Calculated properties

Q: What does vdW-DF-cx give for Ta3Al2 (space group P4/mbm)?
A: The density of states N(E) averaged over approximately E_F ± 0.2 eV is 0.317 states/eV per atom.

Q: What does rVV10 give for As4S7 (space group P-1) (remark: doubtful)?
A: The CBM effective mass is 0.24 m₀.

Q: What does r2SCAN give for MnAl4 (space group Im-3m)?
A: The density of states N(E) averaged over approximately E_F ± 0.4 eV is 0.302 states/eV per atom, the highest zone-center phonon frequency of the computed cell is 424.1 cm⁻¹ and the largest local magnetic moment (spin contribution) is 1.942 μ_B.

Task: estimate the HSE06 result for InGa2AlP4 (space group R3m).
Answer: calculated E_gap 2.03 eV

Q: What does SevenNet-0 (machine-learned potential) give for BaAuSi3 (space group I4mm)?
A: The atomic volume is 21.1 A^3/atom.

Task: estimate the r2SCAN result for Hf2TiC2 (space group R-3m).
Answer: out-of-plane (c-axis) ρλ product 24.47 10⁻¹⁶ Ω m²

Q: What does HSE06 give for La2AgCu (space group P4/mmm)?
A: The Debye temperature from elastic wave velocities is 195.1 K.

Task: estimate the GFN1-xTB (tight binding) result for cubic diamond (C) (+1.12% [001]/[110] shear strain).
Answer: calculated E_gap 5.89 eV
When unstrained C (diamond, Fd-3m) is measured, the band gap is 5.5 eV (300 K).